DFT results

gaseous Ir(thd)(CO)2⁻ (doublet, anion of: dicarbonyl(2,2,6,6-tetramethyl-3,5-heptanedionato)iridium) was studied in ωB97X-D3(BJ), where its Hirshfeld charge on the Ir atom equals 0.12 e, its Hirshfeld charge on the 2,2,6,6-tetramethyl-3,5-heptanedionato ligand equals -0.88 e, its Hirshfeld charge on each carbonyl ligand equals -0.12 e, its Hirshfeld spin population on the Ir atom equals 0.02, its Hirshfeld spin population on the 2,2,6,6-tetramethyl-3,5-heptanedionato ligand equals 0.96 and its Hirshfeld spin population on each carbonyl ligand equals 0.01.
Within DFT (LDA), monoclinic (P21/c) ZrO2 with V on 12.5% of the cation sites and compensating vacancies on 3.12% of the cation sites (stress-free, one quasi-random Zr27V4O64 cell) is found to have a mean static permittivity (at fixed strain) of 21.3, a lowest principal static permittivity (at fixed strain) of 17.6, a middle principal static permittivity (at fixed strain) of 22.5 and a highest principal static permittivity (at fixed strain) of 23.7.
breakdown of MoO₂(C₂H₄)I already adsorbed on molybdenum (110) into MoO₂I* and C₂H₄* was studied in optB88-vdW//rev-vdW-DF2 (remark: the same calculation in rev-vdW-DF2 missed its lab check), where its activation barrier from the adsorbed reactant equals 0.61 eV.
Within PBE0-D3(BJ)//ωB97X-D3(BJ), gaseous Se(NH2)2 (name: diamidoselenium) (remark: not checked against measurements; the ion is at best metastable; a dipole-bound anion wouldn't show in this basis) is found to have an adiabatic electron affinity of -0.18 eV.
Within DFT-r2SCAN, a Zn atom (bonded to 3 O; to 4 O without the defect; 2.29 Å from the defect) at an O vacancy (charge 0; the missing O was bonded to 1 In and 3 Zn; nearest metals Zn at 1.8 Å, In at 1.9 Å, Zn at 2.3 Å and Zn at 2.7 Å) in amorphous InGaZnO4 of low density (5.24 g/cm³) (remark: not checked against measurements; a learned potential made the glass; with the core hole its sign may differ) is found to have an initial-state Zn 1s binding-energy shift (relative to its element's mean in the defect-free film) of 0.45 eV and an initial-state Zn 1s binding-energy shift (relative to the same atom without the defect) of 0.83 eV.
Within B2GP-PLYP-D3(BJ)//ωB97X-D3(BJ), dissociative ionization of gaseous WF₅(SH) by electron impact to give WF₅ + SH⁺ + 2 e⁻ (remark: not checked against measurements) is found to have a thermochemical threshold energy at 0 K of 12.74 eV.
Within LAK on r²SCAN geometries, a Zn atom (bonded to 4 O; 2.35 Å from the defect) at interstitial H (charge +1; as a hydroxyl; nearest metals Zn at 2.2 Å, Zn at 2.4 Å, Ga at 2.4 Å, Zn at 2.5 Å and Zn at 2.5 Å) in amorphous In-Ga-Zn oxide (In:Ga:Zn = 1:3:2) (remark: such values missed their lab check; a learned potential made the glass) is found to have a quadrupole coupling C_Q of ⁶⁷Zn of -6.8 MHz.
the gas-phase reaction AlI3 + HF → AlFI2 + HI was studied in transition-state theory on r²SCAN-D4//PBE0-D3(BJ) (remark: not checked against measurements; the saddle lies below the separated products; the reactants first form a complex; the barrier from the reactants' complex may be much higher; at the collision or kT/h limit), where its log10 of the rate per molecule in s⁻¹ under 100 Pa of the co-reactant (200 °C) equals 6.9 and its log10 of the rate per molecule in s⁻¹ under 100 Pa of the co-reactant (300 °C) equals 6.9.
One Ne atom in organosilicate glass (SiCOH) with two methyl groups to three Si (modelled as Si27C18O45H54) (at one cell's bottleneck, centred 1.65 Å from the nearest atom of the undisturbed glass, closest contact Ne to H 2.28 Å, at the transition state) was studied in r²SCAN+rVV10 (remark: the glass is a bond-switching model; the top is approximate, as no saddle converged), where its harmonic wavenumber of the guest with the glass held still (highest mode) equals 130 cm-1 and its harmonic wavenumber of the guest with the glass held still (2nd highest mode) equals 50 cm-1.
gaseous Mo(C2H4)(CO)4 (name: tetracarbonyl(ethylene)molybdenum) was studied in ωB97X-D3(BJ), where its shortest Mo-C distance (center to ligand) equals 1.926 Å, its longest Mo-C distance (center to ligand) equals 2.332 Å, its smallest C-Mo-C angle equals 85 degrees, its largest C-Mo-C angle equals 169 degrees, its smallest C-Mo-C2H4 angle equals 95 degrees and its largest C-Mo-C2H4 angle equals 166 degrees.
RhCl(PF₃)₂* → RhCl(PF₃)* + PF₃* over the Si-terminated (011) facet of RhSi (MnP-type structure, b < a < c) was studied in optB88-vdW//rev-vdW-DF2 (remark: this method puts whole depositions too far uphill), where its reaction energy (each species adsorbed separately) equals 0.16 eV.
CH3NCH adsorbed on Si-terminated Mo3Si(110) was studied in rev-vdW-DF2 (remark: this method missed its lab check), where its formation energy (against CH4(g), NH3(g) and H2(g)) equals 1.88 eV.
Within HSE06 on r²SCAN geometries, GaAs (space group F-43m) doped with 6.9×10²⁰ cm⁻³ Zn occupying 3.12% of the Ga sublattice (neutral dopants in a periodic supercell, undoped r2SCAN lattice parameters, without SOC) (remark: this method missed its lab check) is found to have a rise of the absorption edge (undoped host with as many holes in rigid bands) of 0.437 eV, an optical effective mass (undoped host with as many holes in rigid bands) of 0.403 m_e and a unscreened plasma energy (undoped host with as many holes in rigid bands) of 1.53 eV.
cyclo[CCH₂CH₂CHCH(O)CH₂CH₂CH]* → cyclo[CCCH₂CH₂CH(O)CHCH₂CH₂]* + H* on Ir(211) was studied in rev-vdW-DF2 (remark: this method missed its lab check), where its activation barrier from the adsorbed reactant equals 0.29 eV.
Within r²SCAN-D4/SMD//B3LYP-D4 with 12 explicit outer waters, the aqueous equilibrium [Au(SO3)(H2O)]⁻ + SO3²⁻ ⇌ [Au(SO3)2]³⁻ + H2O (ligand, in any protonation state: sulfite) (remark: the same calculation in ωB97M-V/SMD missed its lab check; the method's mean absolute error on like measurements is 1.9 log units) is found to have a log10 of the binding constant at 25 °C of 8.6.
Within DFT-r2SCAN, an unsupported (0001) film with a thickness of 0.64 nm, made of elemental ruthenium (P6₃/mmc) (3 atomic planes, ordered array of 7.9 O adatoms per nm² on the upper surface) is found to have a relaxed interlayer spacing (layers 1 and 2 from the top) of 2.119 Å and a relaxed interlayer spacing (layers 2 and 3 from the top) of 2.066 Å.